Simulation summary

compound & space group & case & functional & remark & result \\
\hline
quartz (silicon dioxide) & P3$_{2}$21, no. 154 & pair made of an interstitial hydrogen atom and sulfur incorporated on the oxygen sublattice, spin magnetic moments of 1 and 0 μB in charge states 0 and -1, respectively, metastable in charge state 0 & DD-r²SCAN & one charge is never the lowest (negative U); one vibration describes it poorly; such values missed their lab check & Huang Rhys factor (charge 0, from the geometry of charge -1) 55; effective phonon energy (charge 0, along the 0/-1 configuration coordinate) 22 meV; Huang Rhys factor (charge -1, from the geometry of charge 0) 51; effective phonon energy (charge -1, along the 0/-1 configuration coordinate) 20 meV; emission width at 0 K (electron capture at charge 0) 0.53 eV; emission width at 0 K (hole capture at charge -1) 0.55 eV \\
A-type lanthanum(III) oxide & - & bismuth incorporated on the lanthanum sublattice, total magnetization (μB): 0 for q = +2, 1 for q = +1 & DFT (r2SCAN) & one charge is never the lowest (negative U); one vibration describes it poorly; from an extrapolated curve; such values missed their lab check & Huang Rhys factor (charge +2, from the geometry of charge +1) 51 \\
monoclinic hafnium dioxide & P2$_{1}$/c, no. 14 & pair made of silicon incorporated on the hafnium sublattice and carbon incorporated on the oxygen sublattice, O sublattice position coordinated by 4 Hf atoms, mean separation 2.20 Å, total spin magnetization 0 μB (charge state 0), 1 μB (charge state -1) & HISS & it has rearranged away from the named sites; one charge is never the lowest (negative U); a lower electronic state was found; one vibration describes it poorly; from an extrapolated curve; such values missed their lab check & Huang Rhys factor (charge -1, from the geometry of charge 0) 81 \\
wurtzite GaN & P63mc & B on Ga's site next to Li on Ga's site, net spin 0 μB at charge 0 and 1 μB at charge -1 & DD-r²SCAN & the same atoms are lower as another defect; a lower electronic state was found; one vibration describes it poorly; from an extrapolated curve; such values missed their lab check & Huang Rhys factor (charge -1, from the geometry of charge 0) 61 \\
α-Al2O3 & R-3c & Pt on Al's site, net spin 1 μB at charge -4 and 0 μB at charge -5 & DD-r²SCAN & it has rearranged away from the named sites; one charge is never the lowest (negative U); the same atoms are lower as another defect; an unsure charge correction; one vibration describes it poorly; such values missed their lab check & Huang Rhys factor (charge -4, from the geometry of charge -5) 41; effective phonon energy (charge -4, along the -4/-5 configuration coordinate) 43 meV; Huang Rhys factor (charge -5, from the geometry of charge -4) 47; effective phonon energy (charge -5, along the -4/-5 configuration coordinate) 50 meV; emission width at 0 K (hole capture at charge -5) 0.51 eV \\